Calculated properties

compound	symmetry	case	functional	result
RhCu₅	Cmmm	shear strain of +1.8% between the [100] and [001] directions	r²SCAN+SOC	density of states within about 0.2 eV of the Fermi energy 0.438 states/eV per atom; strain energy 1.073 meV per atom; τ_shear 1.580 GPa
SrZn2GaSi	I4mm	-	HSE12s	density of states within about 0.2 eV of the Fermi energy 0.205 states/eV per atom; G_VRH 52.24 GPa; E_Hill 121.9 GPa; C11 120.8 GPa; C12 28.74 GPa; C13 28.77 GPa
Fe₂CuAl₃	P4/mmm	-	HSE06 hybrid DFT	density of states within about 0.2 eV of the Fermi energy 0.231 states/eV per atom
Sr₂CaAg	P4mm	-	MS-B86bl	density of states within about 0.2 eV of the Fermi energy 0.982 states/eV per atom
SrCu₂Sn₂	C2/m	-	WC	density of states within about 0.2 eV of the Fermi energy 0.394 states/eV per atom
Ta2Fe	P-3m1	at 2.5 GPa	DFT (PBEsol)	density of states within about 0.2 eV of the Fermi energy 0.710 states/eV per atom
Mg₃Sc₂Ru	P4/mmm	-	r²SCAN+SOC	density of states within about 0.2 eV of the Fermi energy 0.406 states/eV per atom
ScHfN	P6̄m2	-	HSE12s	density of states within about 0.2 eV of the Fermi energy 0.265 states/eV per atom; G_VRH 89.60 GPa; E_Hill 221.6 GPa; C11 333.4 GPa; C12 87.38 GPa; C13 45.78 GPa
HfNbMo₂	Pm	-	r2SCAN meta-GGA	density of states within about 0.2 eV of the Fermi energy 0.919 states/eV per atom; average v_F 4.640 10⁵ m/s; Drude plasma energy ħω_p averaged over directions 6.485 eV; direction-averaged ρλ 6.965 10⁻¹⁶ Ω m²
Ca₂Ga₂In	Immm	-	DFT (PBEsol)	density of states within about 0.2 eV of the Fermi energy 0.632 states/eV per atom; G_VRH 27.15 GPa; E_Hill 67.94 GPa; Drude plasma energy ħω_p averaged over directions 5.221 eV; direction-averaged ρλ 13.71 10⁻¹⁶ Ω m²; Hill-averaged Poisson ratio 0.251
Pt7Ni	Fm-3m	-	r²SCAN+rVV10	density of states within about 0.2 eV of the Fermi energy 1.389 states/eV per atom; spin polarisation near the Fermi level -31.14 %; highest spin moment of any atom 1.128 μ_B
L10 AuCu	P4/mmm	-1% uniaxial strain along [100]	DFT (PBEsol)	density of states within about 0.2 eV of the Fermi energy 0.266 states/eV per atom; average v_F 9.887 10⁵ m/s; strain energy 0.666 meV per atom; uniaxial stress (tension positive) -1.663 GPa